With DFT-HSE06, we obtain for trirutile Cr2WO6(100) (9.1 Å slab) (remark: not the ground state) an E_vac − E_VBM of 7.17 eV.